Simulation summary

Calculations on InSeS [C2/m] with vdW-DF2 yield a theoretical VBM–CBM gap of 0.40 eV.
Calculations on Co3Cu [Pmmn] with DFT (LDA) yield a theoretical VBM–CBM gap of 0.00 eV.
With HISS, we obtain for Sc8BiSbTe6 [Fmm2] (under uniaxial strain of +2% in the [010] direction) a theoretical VBM–CBM gap of 0.00 eV.
Calculations on Ag4HF3 [Pm-3m] with DFT (PBEsol) yield a theoretical VBM–CBM gap of 0.63 eV.
Calculations on NiPtSi2 [Pmc21] with HISS yield a theoretical VBM–CBM gap of 0.00 eV.
Calculations on Ag4Sn3Se8 [R-3m] (under biaxial strain of -1.6% in the (11-20) plane) with DFT (LDA) yield a theoretical VBM–CBM gap of 0.00 eV.
With LAK, we obtain for Zr2Ti4GeAs2 [Amm2] a theoretical VBM–CBM gap of 0.00 eV.
Calculations on BeCd3S4 [I-42m] (under uniaxial strain of -1% in the [110] direction) with DFT (r2SCAN) yield a theoretical VBM–CBM gap of 2.12 eV.
With hybrid DFT (HSE06), we obtain for AgAl2AsSe2 [I-4m2] a theoretical VBM–CBM gap of 1.89 eV.
With hybrid DFT (HSE06), we obtain for CdAuSb [P63mc] a theoretical VBM–CBM gap of 0.00 eV.
Calculations on CrMoRu6 [P-6m2] (under uniaxial strain of +1% in the [11-20] direction) with hybrid DFT (HSE06) (remark: doubtful: the cell isn't fully relaxed) yield a theoretical VBM–CBM gap of 0.00 eV.
With HSE06+D3(BJ), we obtain for C16H8Se3 [P212121] a theoretical VBM–CBM gap of 3.31 eV.